Formula & Space group & Method & ΔE$_{f}$ [eV/atom] \\
\hline
tetragonal Sc$_{3}$Y$_{2}$N$_{5}$ & I4/mmm & PET-OMat-S+D3(BJ) (machine-learned potential) & -2.0 \\
tetragonal TiNi$_{6}$Al & P4/mmm & MACE-MPA-0 (machine-learned potential) & -0.5 \\